Calculated properties

r2SCAN+rVV10 on rescaled r2SCAN geometries gives N bound to the Ni vacancy in NiSi2 [#225] (remark: not checked against measurements) a base-10 logarithm of the number of vacancies per host atom needed to bind half of the nitrogen atoms at 100 °C of -17.3, a base-10 logarithm of the number of vacancies per host atom needed to bind half of the nitrogen atoms at 400 °C of -9.8 and a base-10 logarithm of the number of vacancies per host atom needed to bind half of the nitrogen atoms at 800 °C of -6.3. PBEsol on rescaled r2SCAN geometries gives the N–vacancy complex in Ta [#229] (remark: not checked against measurements) a base-10 logarithm of the number of vacancies per host atom needed to bind half of the nitrogen atoms at 100 °C of -6.0, a base-10 logarithm of the number of vacancies per host atom needed to bind half of the nitrogen atoms at 400 °C of -3.7 and a base-10 logarithm of the number of vacancies per host atom needed to bind half of the nitrogen atoms at 800 °C of -2.7.